We ran r²SCAN on Sn2RuCa in Cmcm and found that its ΔHf is -0.43 eV/atom.

When GaCu5La2 in Cmcm is calculated with r²SCAN, the density of states at the Fermi energy is 0.67 per eV per atom.

When Pb4BaCs2 in Cmcm is calculated with r²SCAN, the average net Bader charge per Cs atom is 0.68 e, the average net Bader charge per Ba atom is 1.23 e and the average net Bader charge per Pb atom is -0.64 e.

We ran HSE on Ba2VN3 in Cmce and found that its theoretical minimum direct band gap is 2.40 eV and its theoretical band gap including spin-orbit coupling is 2.40 eV.

When Al8Zn2Cu3 in Cmmm is calculated with r²SCAN, the ΔHf is -0.07 eV/atom.

When Al2AuPd8 in C2/m is calculated with r²SCAN, the CIE L* is 82, the CIE 1976 a* coordinate is 1, the b* value is 5 and the colour coordinate C* (CIELAB) is 5.

We ran r2SCAN+rVV10 on Sr3BrCl5 in C2/m and found that its mean Sr Bader volume is 19.2 Å3, its mean Br Bader volume is 45.3 Å3 and its mean Cl Bader volume is 38.9 Å3.

When ZnCu6Ge in P-6m2 is calculated with r²SCAN, the bare intraband plasma frequency ħω_p is 7.03 eV, the minimum unscreened plasma energy over polarizations is 6.51 eV, the lowest volume plasmon energy Ep is 13.87 eV, the −ε1/ε2 at 633 nm is 1.5, the solar absorptance αs (opaque) is 24 % and the daylight transmission at 10 nm thickness is 34 %.

We ran r²SCAN on ZnTa4Ge in P4/mcc and found that its average net Bader charge per Ta atom is 0.61 e, its average net Bader charge per Zn atom is -1.13 e and its average net Bader charge per Ge atom is -1.32 e.

When Ga5VTi6 in P2/m is calculated with r²SCAN, the n(Ga 4p) per atom summed over filled states is 2.5 and the barycentre of the filled part of the Ga 4p band referenced to the Fermi energy is -3.04 eV.

When CaTh(BO3)2 in R-3 is calculated with HSE, the theoretical minimum direct band gap is 6.81 eV, the theoretical band gap including spin-orbit coupling is 6.76 eV and the theoretical spin-orbit-corrected direct band-gap energy is 6.76 eV.

We ran r2SCAN+rVV10 on RaP2 in P2_1/c and found that its P–P nearest-neighbor distance is 2.20 Å and its dNN(Ra–P) is 3.33 Å.

When TlMnFeCl5 in P-1 is calculated with r2SCAN+U+rVV10, the magnetization M is 0.00 Bohr magnetons per atom.

When Au3Rb3Cl8 in C2/c is calculated with r2SCAN+rVV10, the energy separation ΔE to the next valence band is 0.54 eV.

We ran r2SCAN+rVV10 on Hg3K2Ge2Te8 in C2 and found that its dNN(Ge–Te) is 2.56 Å, its dNN(Hg–Te) is 2.68 Å and its dNN(K–Te) is 3.50 Å.

We ran r²SCAN on Ga2FeSe4 in I-4 and found that its maximum integrated spin magnetization within an atomic sphere is 3.35 μB.

We ran r2SCAN+U on Mn3CrSn2P6O24 in P1 and found that its second-order elastic constant C11 is 196 GPa, its second-order elastic constant C12 is 111 GPa, its second-order elastic constant C13 is 99.3 GPa, its second-order elastic constant C22 is 212 GPa, its second-order elastic constant C23 is 118 GPa and its second-order elastic constant C33 is 212 GPa.

When K3Ba2PaS6 in C2/m is calculated with r2SCAN+rVV10, the energy separation ΔE to the next valence band is 0.14 eV.

When hungchaoite (MgB4O5(OH)4·7H2O) is calculated with r2SCAN+rVV10, the m*_DOS (electrons) is 0.58 m0, the electron effective density of states (Nc) at 300 K is 1.1e+19 cm⁻³, the energy difference between the first and second conduction bands is 1.39 eV, the effective mass of holes is 16 m0, the hole density-of-states effective mass is 14 m0 and the effective DOS Nv (T = 300 K) is 1.3e+21 cm⁻³.

We ran r²SCAN on Y2Pd2Ge in C2/c and found that its n(Y 4d) per atom summed over filled states is 2.0, its barycentre of the filled part of the Y 4d band referenced to the Fermi energy is -2.42 eV, its n(Pd 4d) per atom summed over filled states is 9.3, its barycentre of the filled part of the Pd 4d band referenced to the Fermi energy is -3.41 eV, its n(Ge 4s) per atom summed over filled states is 1.4 and its barycentre of the filled part of the Ge 4s band referenced to the Fermi energy is -8.89 eV.

We ran r2SCAN+rVV10 shifted to the HSE06 gap on GeOSe in C2 and found that its refractive index n (λ → ∞) is 2.15, its electronic part of the relative permittivity (εel) is 4.61, its refractive index at 589 nm is 2.25, its long-wavelength birefringence is 0.465, its birefringence at 589 nm is 0.558 and its V-number is 14.

We ran r²SCAN on Y8PtAg2 in C2/m and found that its n(Y 4d) per atom summed over filled states is 2.1, its barycentre of the filled part of the Y 4d band referenced to the Fermi energy is -1.40 eV, its n(Pt 5d) per atom summed over filled states is 8.9, its barycentre of the filled part of the Pt 5d band referenced to the Fermi energy is -3.75 eV, its n(Ag 4d) per atom summed over filled states is 9.7 and its barycentre of the filled part of the Ag 4d band referenced to the Fermi energy is -5.28 eV.

We ran r²SCAN on CaRa2C6O6N6 in R-3 and found that its nitrogen electric field gradient (Vzz) is -5.60 ×10²¹ V/m², its N-site field-gradient asymmetry parameter is 0.85, its absolute value of the nuclear quadrupole coupling constant of nitrogen is 2.77 MHz and its highest nuclear quadrupole resonance frequency of nitrogen is 2.67 MHz.

We ran r²SCAN on TaMnAgS4 in Imma and found that its (ρλ)_max (worst transport axis) is 68.3 ×10⁻¹⁶ Ω m².

When potassium heptafluoroprotactinate(V) in C2/c is calculated with r²SCAN, the bandgap pressure coefficient αP is 1.3 meV/GPa, the theoretical volume deformation potential of the band gap aV is -0.05 eV, the theoretical volume deformation potential of the minimum direct band gap is -0.07 eV and the bulk modulus is 38.2 GPa.

We ran r²SCAN on Ca2Pt2GaGe3 in Cm and found that its gallium electric field gradient (Vzz) is 6.90 ×10²¹ V/m², its Ga-site field-gradient asymmetry parameter is 0.17, its absolute value of the nuclear quadrupole coupling constant of gallium is 28.5 MHz and its highest nuclear quadrupole resonance frequency of gallium is 14.3 MHz.

We ran r²SCAN on C36 TaZn2 in P63/mmc and found that its bare intraband plasma frequency ħω_p is 2.78 eV, its minimum unscreened plasma energy over polarizations is 2.73 eV, its lowest volume plasmon energy Ep is 17.38 eV, its −ε1/ε2 at 633 nm is 0.10, its solar absorptance αs (opaque) is 42 % and its daylight transmission at 10 nm thickness is 27 %.

When Ca5Sb2 in C2/c is calculated with r2SCAN+rVV10, the density of states at the Fermi level with spin-orbit coupling is 0.43 per eV per atom.

When In5Ni2Ba in Immm is calculated with r²SCAN, the mean Ba Bader volume is 28.0 Å3, the mean Ni Bader volume is 17.6 Å3 and the mean In Bader volume is 24.0 Å3.

We ran r2SCAN+rVV10 on K5Rb2O2I3 in I4/mmm and found that its dNN(K–O) is 2.63 Å, its dNN(Rb–O) is 2.68 Å and its dNN(K–I) is 3.66 Å.

When Nb2Cr3Si in P63/mmc is calculated with r²SCAN (remark: metallic, and in good metals electrons carry most of the heat), the ratio of bulk modulus to shear modulus is 1.88, the longitudinal elastic wave velocity (vl) is 7.40 km s⁻¹, the shear-wave speed cs is 4.13 km s⁻¹, the vm is 4.60 km s⁻¹, the Debye temperature TD is 572 K and the κph,min is 1.5 W/(m·K).

We ran r²SCAN on CaIn4 in Imma and found that its In–In nearest-neighbor distance is 2.98 Å and its dNN(Ca–In) is 3.33 Å.